DFT results

Ba₆Ru₂N₆O in R3̄ / hybrid DFT (HSE06) (remark: doubtful: the cells may be in different spin or electronic states, so their differences needn't come from the stated change) / volume 21.4 A^3/atom
Mg3S2Se in Cc, neutral S vacancy (site 1 of 2), 72-atom cell, from the pure elements / MACE-MPA-0 (machine-learned potential) / defect formation enthalpy ΔHf 4.60 eV
MgCd₃Zn₂Te₆ in Cm / DFT (LDA) (remark: doubtful: it includes the strain energy of another functional's geometry) / E_f -0.30 eV per atom
aluminum monoxide in I4/mmm / B3PW91 / theoretical band gap Eg 4.14 eV
Sn4GeSi3 in R3m, neutral Si vacancy (next to 3 Si and 1 Sn), 32-atom cell / MS1 (remark: doubtful: the average over energy may be far from the value at the Fermi level itself, and can even change the other way) / mean density of states in a window of roughly ±0.4 eV centred on EF 0.239 states/eV per atom
Zr2Al2Si2C5 in R-3m, neutral Si-on-Zr antisite, 33-atom cell, from the pure elements / DFT (LDA) (remark: doubtful: it includes the strain energy of another functional's geometry) / defect formation enthalpy ΔHf 4.03 eV
ordered Mg₀.₈Cd₀.₂Te in Cm, neutral Mg-site vacancy (site 4 of 4), 30 atoms per supercell, pure elements as reference / DFT (r2SCAN) (remark: doubtful: a missing or small moment may come from starting with too little spin, or none) / defect formation enthalpy ΔHf 4.43 eV
Ba3Er2O5Cl2 in I4/mmm, neutral O vacancy (6-fold site), 24-atom cell / DFT (r2SCAN) (remark: doubtful: the cell isn't fully relaxed) / net μ_spin per cell 12 μB / largest atomic spin magnetic moment 2.923 μB